{"formula": "fcc praseodymium", "xc": "r2SCAN", "density of states at the Fermi level [per eV per atom]": 1.38}